Calculated properties

Stillinger-Weber (force field) run on Hg4Se3S in Amm2, -1.5% uniaxial strain along [010] finished: lowest optical-branch frequency at the BZ center (negative for an imaginary mode) = 18.07 cm-1
WC run on Fe3N2 in I4/mmm, -0.75% uniaxial strain along [100] (remark: not the ground state) finished: net magnetization = 0.00 Bohr magnetons per atom